DFT results

Compound  Symmetry  Case  Functional  Remark  Result  experiment
Ta-W-Mo compound Ta3W2Mo3  Pmmm  ε_biax = +2% in the (001) plane  MACE-MPA-0 (machine-learned potential)  -  strain-induced change in total energy 21.12 meV/atom; average in-plane stress (tensile positive) 9.733 GPa  -
Pb2CdS2Se  C2  -  LDA  doubtful: it includes the strain energy of another functional's geometry  enthalpy of formation -0.53 eV per atom  -
Ir3AgCu2Al2  Pmmm  -  HSE06  -  electronic DOS in a window of about ±0.2 eV centered on the Fermi energy 0.326 states/eV per atom; isotropic shear modulus μ (Hill approximation) 90.67 GPa; Hill Young's modulus E_H 237.4 GPa; Voigt-Reuss-Hill Poisson ratio ν_VRH 0.309; polycrystalline longitudinal sound velocity 4.973 km/s; speed of sound (shear waves, polycrystal) 2.613 km/s  -
Li2HCl  R-3m  ε_biax = +3% in the (0001) plane  PBEsol  -  lowest zone-centre optic mode frequency (negative when imaginary) 206.9 cm⁻¹  -
Zr2V2CN3  Cmmm  -  MACE-MPA-0 (machine-learned potential)  -  lowest zone-centre optic mode frequency (negative when imaginary) 119.0 cm⁻¹  -
Ti2Mo2C3N  R-3m  -  r2SCAN  -  atomic volume 10.1 Å3/atom  -
calcium aluminum telluride CaAl2Te4  P-42m  -  PBEsol  -  CBM effective mass 0.21 mₑ  -
ZrSi5C6  P-4m2  -  GFN1-xTB (tight binding)  doubtful: the cell is unstable against strain in DFT  C11 368.4 GPa; C12 59.18 GPa; C13 127.6 GPa; C33 260.2 GPa; C44 -22.72 GPa  -
Ni3C  R-3c  -  vdW-DF-cx  doubtful: it includes the strain energy of another functional's geometry  enthalpy of formation 0.02 eV per atom  Ni3C (hexagonal, R-3c): formation enthalpy = 36 kJ/mol (298 K)
Nd-Fe-Sn compound Nd3FeSn  Pm-3m  -  PBEsol  doubtful  magnetic moment 1.92 μB per atom  -
SrTeF6  C2/m  -  r2SCAN  -  atomic volume 21.6 Å3/atom  -
Ta-W-Al compound Ta2WAl  P4/mmm  -  r2SCAN  -  bulk modulus K 208 GPa  -